Computed values

Crystal, Symmetry, Case, Theory, Remark, Result, lab value
B2 HfNi, Pm-3m, "(210) surface, no spin", r2SCAN, -, E_vac − EF 3.8 eV, -
Sr2Pa3Hf5N10, C2/m, -, r2SCAN, -, ΔEf -1.7 eV per atom, -
W4Ge, P4/nmm, -, r2SCAN, -, D_calc 17.19 g cm⁻³; cohesive energy per atom 7.10 eV per atom; electronic DOS g(EF) 0.22 per eV per atom, -
AlSbO4, P2/c, interstitial F, "r2SCAN, against HSE06's band edges", -, defect donor level below the conduction band edge 1.86 eV; acceptor level above the VBM 2.48 eV; distance of the deepest charge transition level from the closer band edge 1.86 eV, -
tetragonal LiGaAl₂O₂N₂, "P4̄m2, no. 115", -, HSE06, -, average volume per atom 10 Å^3/atom, -
(0001) rhombohedral CsRh₄Ge₃ surface, "R3̄m, no. 166", -, r2SCAN+rVV10, -, E_vac − EF 1.8 eV, -
tetragonal FeCrTeO₆, "P4₂nm, no. 102", -, r2SCAN+U, -, modulus of rigidity 108 GPa; elastic modulus 277 GPa, -
trigonal KY₂Zr₃N₆, "P3̄m1, no. 164", -, r2SCAN+rVV10, -, ⟨γ⟩_Wulff 1.18 J m⁻²; Wulff area fraction of the main facet family 63 %; Wulff shape flatness 1.91; elongation of the Wulff shape 1; Wulff shape sphericity Ψ 0.79; energy of formation for a particle 5 nanometres in size -1.677 eV per atom, -
(112) tetragonal NiPt₆Al surface, "P4/mmm, no. 123", -, r2SCAN, "on (112), with the saddle 0.29 eV below the gas", "Ea(H₂O(g) dissociative adsorption, r2SCAN) 0.00 eV", -
triclinic Ti₁₅S₂₈, "P1̄, no. 2", -, r2SCAN+rVV10, -, D_calc 3.32 g cm⁻³; E_compound − E_competing phases -1 meV/atom; cohesive energy per atom 5.27 eV per atom; electronic DOS g(EF) 0.37 per eV per atom, -
Hf2TaSb2, I4/mmm, -, r2SCAN, -, magnetization M 0.0 μB per atom, -
Li3LaPt2In2, R-3m, -, r2SCAN, -, bulk modulus 58 GPa, -
LaTh3Ru4, P21/m, no spin, r2SCAN, -, D_calc 11.44 g cm⁻³; cohesive energy per atom 6.30 eV per atom; electronic DOS g(EF) 0.625 per eV per atom, -
monoclinic TlSc₃S₅, "P2₁/m, no. 11", -, r2SCAN, -, average volume per atom 23 Å^3/atom, -
(111) alpha-AgSbS₂ surface, "C2/c, no. 15", -, r2SCAN+rVV10, -, E_surf 0.4 J m⁻², -
L12 UAl₃, -, without spin polarization, r2SCAN, -, D_calc 7.04 g cm⁻³; cohesive energy per atom 4.14 eV per atom; electronic DOS g(EF) 1.774 per eV per atom, UAl3 (Pm-3m): density = 6.72 g/cm³ (X-ray density)
orthorhombic TiMnAl, "Cmcm, no. 63", -, r2SCAN, -, average vacancy-set energy 2.16 eV, -
orthorhombic Ag₃Sb, "Pmmn, no. 59", -, r2SCAN, -, modulus of rigidity 19 GPa; elastic modulus 53 GPa, -
trigonal LiGaSe₂, "P3m1, no. 156", -, r2SCAN+rVV10, -, ΔEf -0.9 eV per atom, -
(100) cubic Li₂MgNi₃O₈ surface, "P4₃32, no. 212", on: anion, r2SCAN, -, energy of adsorption Ead of H bound to an anion -2.71 eV, -
FeNbO4, I41md, -, r2SCAN+U, -, ΔEf -2.4 eV per atom, -
Ca7MgCd2O10, Cm, carriers: electrons, HSE06, -, "minimum vertical separation between the two lowest conduction bands near the CBM (HSE06, up to 5 eV) 1.27 eV", -
Ra8SnO6, I4/mmm, -, r2SCAN, -, average volume per atom 28 Å^3/atom, -
BiO(AsO4), C2/c, (110) surface, r2SCAN+rVV10, -, VBM depth below vacuum (semi-local functional) 10.30 eV; semilocal EA 8.84 eV, -